First-principles data

We ran r²SCAN+rVV10 on a (10-10)-oriented surface of boron nitride (BN) (P6_3/mmc, no. 194) (layered hexagonal structure, 17.3 Å slab, cut between atomic planes 1.44 Å apart, with B and N outermost on both sides, reconstructed in a cell of 2.50 × 13.05 Å, for the N atom 0.72 Å below the outermost atom) (remark: the clean faces are a reconstruction, which may need heat to form; may depend on the slab's thickness; the slab may have begun to change phase, so it may depend on the thickness) and found that its Bader charge is -2.26 e and its shortest N-B distance is 1.454 Å.
We ran DFT-r2SCAN on a (111)-oriented surface of aluminium nitride (AlN) (F-43m, no. 216) (20.2 Å slab, with a stepped cut in a cell of 6.18 × 6.18 Å at 60°, on one of the slab's two faces, for the Al atom 0.15 Å below the outermost atom) (remark: may depend on the slab's thickness) and found that its Bader charge is 2.37 e and its shortest Al-N distance is 1.794 Å.
When the (01-12) surface of WC (P-6m2) (WC-type structure, 16.1 Å slab, with a stepped cut in a cell of 5.79 × 5.82 Å, on one of the slab's two faces, for the outermost C atom) is calculated with DFT-r2SCAN (remark: r2SCAN probably overstates the clean faces' magnetism), the Bader charge (the lower of its 2 distinct values) is -1.36 e, the Bader charge (the higher of its 2 distinct values) is -1.27 e, the shortest C-W distance (the lower of its 2 distinct values) is 1.979 Å and the shortest C-W distance (the higher of its 2 distinct values) is 2.121 Å.
When a (10-11)-oriented surface of lithium metatantalate (LiTaO3) (R3c, no. 161) (LiNbO3-type structure, 16.9 Å slab, with a stepped cut in a cell of 5.47 × 9.09 Å at 86°, on one of the slab's two faces, for the O atom 0.48 Å below the outermost atom) is calculated with DFT-r2SCAN (remark: may depend on the slab's thickness; the slab may have begun to change phase, so it may depend on the thickness), the Bader charge is -1.27 e and the shortest O-Ta distance is 1.814 Å.